Relaxed structures from a DFT study of SiH2Cl adsorbed on Si-terminated tetragonal WSi2(112) precovered with 12.1 F per nm²

They can include metastable forms and reference structures, such as a clean host or a free molecule. Learned potentials proposed many of the starting structures, and made any amorphous part.

A slab (ClF15H2Si61W24), relaxed in rev-vdW-DF2 with the first 48 atoms held:
103
Lattice="12.8777 0 0 -3.2607 9.6582 0 0 0 25" pbc="T T F"
Si 3.079 3.092 6
Si 9.518 3.092 6
Si -0.154 6.311 6
Si 6.285 6.311 6
Si 3.051 9.531 6
Si 9.49 9.531 6
Si 5.51 2.3 6.67
Si 11.949 2.3 6.67
Si 2.276 5.519 6.67
Si 8.715 5.519 6.67
Si -0.957 8.739 6.67
Si 5.482 8.739 6.67
W 1.479 1.485 7.322
W 7.918 1.485 7.322
W 4.685 4.705 7.322
W 11.124 4.705 7.322
W 1.451 7.924 7.322
W 7.89 7.924 7.322
Si 3.887 0.671 7.973
Si 10.326 0.671 7.973
Si 0.654 3.89 7.973
Si 7.093 3.89 7.973
Si 3.86 7.109 7.973
Si 10.299 7.109 7.973
Si 3.085 3.098 8.643
Si 9.524 3.098 8.643
Si -0.148 6.317 8.643
Si 6.29 6.317 8.643
Si 3.057 9.537 8.643
Si 9.496 9.537 8.643
W 5.493 2.283 9.294
W 11.932 2.283 9.294
W 2.26 5.503 9.294
W 8.699 5.503 9.294
W -0.973 8.722 9.294
W 5.465 8.722 9.294
Si 1.462 1.468 9.946
Si 7.901 1.468 9.946
Si 4.668 4.688 9.946
Si 11.107 4.688 9.946
Si 1.435 7.907 9.946
Si 7.874 7.907 9.946
Si 3.893 0.676 10.616
Si 10.332 0.676 10.616
Si 0.66 3.896 10.616
Si 7.099 3.896 10.616
Si 3.866 7.115 10.616
Si 10.304 7.115 10.616
W 3.069 3.078 11.226
W -0.16 6.311 11.24
W 6.263 6.285 11.213
W 3.039 9.518 11.228
W 9.514 3.088 11.256
W 9.487 9.529 11.271
Si 11.897 2.31 11.913
Si -0.971 8.72 11.907
Si 5.509 2.256 12.016
Si 2.278 5.498 12.013
Si 8.719 5.492 11.994
Si 5.418 8.715 12.041
Si 7.912 1.474 12.503
Si 1.446 7.905 12.538
Si 11.122 4.726 12.592
Si 1.461 1.465 12.743
Si 4.668 4.693 12.739
Si 7.841 7.902 12.718
W 10.332 7.176 13.142
W 3.882 0.675 13.167
W 10.371 0.729 13.177
W 0.654 3.902 13.193
W 7.189 3.923 13.223
W 3.873 7.188 13.294
Si 6.298 6.278 13.736
Si 3.081 3.14 13.774
Si -0.281 6.239 13.797
Si 9.454 9.486 13.856
Si 9.033 2.471 14.342
Si -0.739 2.252 14.505
Si 2.313 8.892 14.524
Si -1.079 9.033 14.557
Si 5.009 1.803 15.045
F 6.031 3.138 15.069
Si 8.559 5.007 15.071
F 9.318 6.507 15.052
F 6.247 9.297 15.117
F 6.409 0.738 15.349
F 10.036 4.241 15.34
F 2.773 5.859 15.268
Si 1.522 4.748 15.432
Si 5.165 8.046 15.411
F 8.683 2.131 15.886
F 1.716 8.373 15.942
F 12.022 2.228 16.113
F 6.122 7.012 16.226
F 0.517 5.566 16.404
F 4.469 1.867 16.542
F 2.149 3.702 16.487
F 7.932 4.998 16.528
F 4.358 8.623 16.664
Si -1.431 8.878 16.902
Cl 9.367 8.857 17.094
H -0.895 7.617 17.475
H 2.345 0.436 17.585

A slab (ClF15H2Si61W24), relaxed in rev-vdW-DF2 with the first 48 atoms held:
103
Lattice="12.8777 0 0 -3.2607 9.6582 0 0 0 25" pbc="T T F"
Si 3.079 3.092 6
Si 9.518 3.092 6
Si -0.154 6.311 6
Si 6.285 6.311 6
Si 3.051 9.531 6
Si 9.49 9.531 6
Si 5.51 2.3 6.67
Si 11.949 2.3 6.67
Si 2.276 5.519 6.67
Si 8.715 5.519 6.67
Si -0.957 8.739 6.67
Si 5.482 8.739 6.67
W 1.479 1.485 7.322
W 7.918 1.485 7.322
W 4.685 4.705 7.322
W 11.124 4.705 7.322
W 1.451 7.924 7.322
W 7.89 7.924 7.322
Si 3.887 0.671 7.973
Si 10.326 0.671 7.973
Si 0.654 3.89 7.973
Si 7.093 3.89 7.973
Si 3.86 7.109 7.973
Si 10.299 7.109 7.973
Si 3.085 3.098 8.643
Si 9.524 3.098 8.643
Si -0.148 6.317 8.643
Si 6.29 6.317 8.643
Si 3.057 9.537 8.643
Si 9.496 9.537 8.643
W 5.493 2.283 9.294
W 11.932 2.283 9.294
W 2.26 5.503 9.294
W 8.699 5.503 9.294
W -0.973 8.722 9.294
W 5.465 8.722 9.294
Si 1.462 1.468 9.946
Si 7.901 1.468 9.946
Si 4.668 4.688 9.946
Si 11.107 4.688 9.946
Si 1.435 7.907 9.946
Si 7.874 7.907 9.946
Si 3.893 0.676 10.616
Si 10.332 0.676 10.616
Si 0.66 3.896 10.616
Si 7.099 3.896 10.616
Si 3.866 7.115 10.616
Si 10.304 7.115 10.616
W 3.063 3.068 11.211
W -0.166 6.317 11.234
W 6.265 6.293 11.243
W 3.041 9.507 11.211
W 9.488 9.535 11.241
W 9.52 3.101 11.275
Si 11.953 2.297 11.928
Si 5.504 2.28 11.978
Si 2.251 5.493 11.978
Si 8.652 5.544 12.032
Si -0.981 8.741 12.002
Si 5.499 8.659 12.014
Si 7.905 7.972 12.537
Si 4.624 4.635 12.599
Si 11.144 4.729 12.63
Si 7.835 1.391 12.688
Si 1.467 7.902 12.65
Si 1.47 1.43 12.818
W 10.395 0.706 13.138
W 10.294 7.154 13.144
W 3.954 0.687 13.21
W 0.661 3.922 13.175
W 3.899 7.117 13.225
W 7.145 3.95 13.265
Si 9.373 2.833 13.776
Si 3.081 3.083 13.785
Si -0.252 6.324 13.796
Si 3.072 9.497 13.762
Si 9.435 9.413 13.876
Si -0.545 2.097 14.549
Si 5.646 5.635 14.467
F 9.281 6.447 15.048
Si -0.021 8.675 14.969
F 6.106 9.608 15.046
F 6.157 2.856 15.078
F 2.639 6.11 15.128
Si 5.2 8.199 15.072
Si 8.52 4.955 15.187
Si 5.032 1.6 15.338
F 6.621 7.248 15.328
Si 1.504 4.885 15.371
F 9.925 4.159 15.61
F 5.152 5.226 15.942
F -1.302 8.841 15.943
F 1.083 8.221 16.054
F 6.049 0.687 16.226
F 0.411 5.572 16.356
F 4.135 2.191 16.52
F 2.251 3.976 16.463
F 4.628 8.241 16.549
F 7.849 5.064 16.625
Si -0.456 1.65 16.88
Cl 8.51 9.353 17.155
H 0.951 1.75 17.349
H 11.511 2.56 17.628

A slab (ClF15H2Si61W24), relaxed in rev-vdW-DF2 with the first 48 atoms held:
103
Lattice="12.8777 0 0 -3.2607 9.6582 0 0 0 25" pbc="T T F"
Si 3.079 3.092 6
Si 9.518 3.092 6
Si -0.154 6.311 6
Si 6.285 6.311 6
Si 3.051 9.531 6
Si 9.49 9.531 6
Si 5.51 2.3 6.67
Si 11.949 2.3 6.67
Si 2.276 5.519 6.67
Si 8.715 5.519 6.67
Si -0.957 8.739 6.67
Si 5.482 8.739 6.67
W 1.479 1.485 7.322
W 7.918 1.485 7.322
W 4.685 4.705 7.322
W 11.124 4.705 7.322
W 1.451 7.924 7.322
W 7.89 7.924 7.322
Si 3.887 0.671 7.973
Si 10.326 0.671 7.973
Si 0.654 3.89 7.973
Si 7.093 3.89 7.973
Si 3.86 7.109 7.973
Si 10.299 7.109 7.973
Si 3.085 3.098 8.643
Si 9.524 3.098 8.643
Si -0.148 6.317 8.643
Si 6.29 6.317 8.643
Si 3.057 9.537 8.643
Si 9.496 9.537 8.643
W 5.493 2.283 9.294
W 11.932 2.283 9.294
W 2.26 5.503 9.294
W 8.699 5.503 9.294
W -0.973 8.722 9.294
W 5.465 8.722 9.294
Si 1.462 1.468 9.946
Si 7.901 1.468 9.946
Si 4.668 4.688 9.946
Si 11.107 4.688 9.946
Si 1.435 7.907 9.946
Si 7.874 7.907 9.946
Si 3.893 0.676 10.616
Si 10.332 0.676 10.616
Si 0.66 3.896 10.616
Si 7.099 3.896 10.616
Si 3.866 7.115 10.616
Si 10.304 7.115 10.616
W 3.073 3.075 11.223
W -0.165 6.311 11.225
W 6.266 6.284 11.209
W 3.034 9.518 11.23
W 9.512 3.089 11.255
W 9.49 9.53 11.271
Si -0.966 8.724 11.874
Si 5.51 2.253 12.019
Si 11.895 2.317 11.964
Si 2.283 5.493 12.005
Si 8.731 5.491 11.998
Si 5.419 8.715 12.039
Si 7.91 1.474 12.503
Si 11.139 4.737 12.604
Si 1.437 7.887 12.559
Si 1.456 1.481 12.739
Si 4.668 4.685 12.74
Si 7.845 7.903 12.712
W 10.339 7.19 13.145
W 3.872 0.674 13.182
W 10.358 0.72 13.153
W 0.666 3.913 13.186
W 7.194 3.929 13.224
W 3.875 7.181 13.289
Si 6.294 6.274 13.728
Si 3.079 3.131 13.776
Si -0.231 6.266 13.783
Si 9.457 9.517 13.839
Si 9.055 2.483 14.315
Si -0.955 8.864 14.508
Si 2.353 8.913 14.518
Si -0.638 2.152 14.599
Si 5.012 1.807 15.056
F 6.034 3.145 15.068
Si 8.58 5.029 15.069
F 9.305 6.549 15.075
F 6.267 9.296 15.104
F 2.838 5.949 15.168
F 6.441 0.756 15.325
F 10.066 4.288 15.328
Si 1.588 4.826 15.384
Si 5.177 8.051 15.397
F 8.733 2.164 15.878
F 1.798 8.376 15.933
F -1.055 8.649 16.096
F 6.13 7.007 16.205
F 0.598 5.642 16.371
F 2.292 3.847 16.453
F 7.946 4.991 16.524
F 4.491 1.862 16.555
F 4.393 8.642 16.657
Si 11.954 1.923 16.957
H 10.922 0.884 17.217
H 11.578 3.244 17.532
Cl 0.859 1.296 17.778

A slab (ClF15H2Si61W24), relaxed in rev-vdW-DF2 with the first 48 atoms held:
103
Lattice="12.8777 0 0 -3.2607 9.6582 0 0 0 25" pbc="T T F"
Si 3.079 3.092 6
Si 9.518 3.092 6
Si -0.154 6.311 6
Si 6.285 6.311 6
Si 3.051 9.531 6
Si 9.49 9.531 6
Si 5.51 2.3 6.67
Si 11.949 2.3 6.67
Si 2.276 5.519 6.67
Si 8.715 5.519 6.67
Si -0.957 8.739 6.67
Si 5.482 8.739 6.67
W 1.479 1.485 7.322
W 7.918 1.485 7.322
W 4.685 4.705 7.322
W 11.124 4.705 7.322
W 1.451 7.924 7.322
W 7.89 7.924 7.322
Si 3.887 0.671 7.973
Si 10.326 0.671 7.973
Si 0.654 3.89 7.973
Si 7.093 3.89 7.973
Si 3.86 7.109 7.973
Si 10.299 7.109 7.973
Si 3.085 3.098 8.643
Si 9.524 3.098 8.643
Si -0.148 6.317 8.643
Si 6.29 6.317 8.643
Si 3.057 9.537 8.643
Si 9.496 9.537 8.643
W 5.493 2.283 9.294
W 11.932 2.283 9.294
W 2.26 5.503 9.294
W 8.699 5.503 9.294
W -0.973 8.722 9.294
W 5.465 8.722 9.294
Si 1.462 1.468 9.946
Si 7.901 1.468 9.946
Si 4.668 4.688 9.946
Si 11.107 4.688 9.946
Si 1.435 7.907 9.946
Si 7.874 7.907 9.946
Si 3.893 0.676 10.616
Si 10.332 0.676 10.616
Si 0.66 3.896 10.616
Si 7.099 3.896 10.616
Si 3.866 7.115 10.616
Si 10.304 7.115 10.616
W 3.054 3.073 11.193
W -0.175 6.309 11.191
W 6.285 6.281 11.242
W 3.023 9.51 11.204
W 9.484 9.527 11.225
W 9.537 3.099 11.296
Si 11.937 2.311 11.938
Si 5.474 2.284 11.965
Si 2.277 5.532 11.984
Si 8.713 5.511 12.005
Si -0.948 8.738 11.984
Si 5.465 8.723 11.983
Si 11.157 4.753 12.604
Si 7.862 1.399 12.706
Si 7.875 7.915 12.676
Si 1.45 1.458 12.765
Si 4.669 4.659 12.766
Si 1.419 7.897 12.789
W 10.368 0.722 13.14
W 0.672 3.942 13.145
W 3.917 0.751 13.218
W 7.153 3.874 13.153
W 3.913 7.161 13.222
W 10.36 7.196 13.203
Si 3.043 3.144 13.728
Si -0.164 6.326 13.757
Si 6.25 6.355 13.769
Si 3.014 9.513 13.773
Si 9.418 9.515 13.763
Si 9.383 2.897 13.928
Si -0.551 2.143 14.566
Si 7.998 5.296 14.958
F 6.392 2.756 15.057
F 9.342 6.269 15.102
F 6.218 9.353 15.052
F 2.954 5.882 15.162
F -0.287 9.314 15.187
Si 4.946 1.934 15.314
F 9.981 3.67 15.287
Si 1.575 4.922 15.337
Si 4.994 8.234 15.347
Si -1.607 8.309 15.359
F 4.275 3.124 16.172
F -2.582 9.285 16.232
F 0.778 5.961 16.281
F 5.712 7.242 16.401
F 4.094 9.074 16.377
F 5.226 0.896 16.494
F 1.881 3.818 16.469
F 7.684 5.032 16.492
F -1.266 7.296 16.539
Si -0.689 2.263 16.952
H -0.963 3.698 17.242
Cl 10.574 1.145 17.603
H 0.538 1.781 17.63

A slab (F15Si60W24), relaxed in rev-vdW-DF2 with the first 48 atoms held:
99
Lattice="12.8777 0 0 -3.2607 9.6582 0 0 0 25" pbc="T T F"
Si 3.079 3.092 6
Si 9.518 3.092 6
Si -0.154 6.311 6
Si 6.285 6.311 6
Si 3.051 9.531 6
Si 9.49 9.531 6
Si 5.51 2.3 6.67
Si 11.949 2.3 6.67
Si 2.276 5.519 6.67
Si 8.715 5.519 6.67
Si -0.957 8.739 6.67
Si 5.482 8.739 6.67
W 1.479 1.485 7.322
W 7.918 1.485 7.322
W 4.685 4.705 7.322
W 11.124 4.705 7.322
W 1.451 7.924 7.322
W 7.89 7.924 7.322
Si 3.887 0.671 7.973
Si 10.326 0.671 7.973
Si 0.654 3.89 7.973
Si 7.093 3.89 7.973
Si 3.86 7.109 7.973
Si 10.299 7.109 7.973
Si 3.085 3.098 8.643
Si 9.524 3.098 8.643
Si -0.148 6.317 8.643
Si 6.29 6.317 8.643
Si 3.057 9.537 8.643
Si 9.496 9.537 8.643
W 5.493 2.283 9.294
W 11.932 2.283 9.294
W 2.26 5.503 9.294
W 8.699 5.503 9.294
W -0.973 8.722 9.294
W 5.465 8.722 9.294
Si 1.462 1.468 9.946
Si 7.901 1.468 9.946
Si 4.668 4.688 9.946
Si 11.107 4.688 9.946
Si 1.435 7.907 9.946
Si 7.874 7.907 9.946
Si 3.893 0.676 10.616
Si 10.332 0.676 10.616
Si 0.66 3.896 10.616
Si 7.099 3.896 10.616
Si 3.866 7.115 10.616
Si 10.304 7.115 10.616
W 3.068 3.07 11.23
W -0.17 6.309 11.223
W 6.266 6.283 11.211
W 3.033 9.521 11.23
W 9.512 3.091 11.258
W 9.489 9.528 11.266
Si 11.892 2.319 11.913
Si -0.956 8.711 11.858
Si 5.506 2.264 11.998
Si 2.282 5.498 12.006
Si 8.729 5.489 11.99
Si 5.416 8.715 12.036
Si 7.904 1.472 12.502
Si 11.142 4.744 12.618
Si 1.426 7.883 12.582
Si 1.451 1.481 12.725
Si 7.839 7.897 12.708
Si 4.668 4.694 12.751
W 3.893 0.683 13.2
W 10.364 0.733 13.168
W 0.659 3.902 13.188
W 7.193 3.928 13.225
W 10.343 7.181 13.163
W 3.879 7.183 13.293
Si 6.301 6.281 13.734
Si 3.083 3.153 13.781
Si -0.191 6.286 13.789
Si 9.42 9.512 13.835
Si 9.032 2.474 14.33
Si -1.105 9.008 14.336
Si -0.724 2.257 14.512
Si 2.346 8.889 14.536
Si 5.041 1.819 15.077
F 6.046 3.161 15.084
Si 8.57 5.016 15.081
F 9.286 6.541 15.077
F 6.249 9.296 15.112
F 2.786 5.883 15.248
F 10.053 4.283 15.349
F 6.433 0.764 15.37
Si 1.527 4.776 15.426
Si 5.176 8.039 15.409
F 8.706 2.151 15.883
F 1.749 8.386 15.948
F 12.042 2.159 16.118
F 6.135 7.007 16.221
F 0.524 5.596 16.396
F 2.165 3.739 16.481
F 7.926 4.985 16.53
F 4.474 1.884 16.558
F 4.369 8.615 16.662
